Computed values

Measurements on Cu2CdGeTe4 (I-42m) find a density of 6.05 g/cm³ (tetragonal). Within HSEsol, stannite Cu2CdGeTe4 is found to have a calculated smallest direct gap of 0.77 eV, a crystal density of 6.14 g/cm^3 and an E_compound − E_competing phases of -6 meV/atom. In the lab, SrCu2O2 (I41/amd) shows a band gap of 3.3 eV (298 K). SrCu2O2 (I4_1/amd, no. 141) was studied in HSE06, where its calculated smallest direct gap equals 3.19 eV. Within HSE06, Zn2(NH2)F3 (Pmn2_1, no. 31) is found to have a calculated smallest direct gap of 5.38 eV. Within HSE06, RbLi3(O2)2 (C2/m) is found to have a calculated smallest direct gap of 3.89 eV and a calculated band-gap energy (incl. SOC) of 3.89 eV.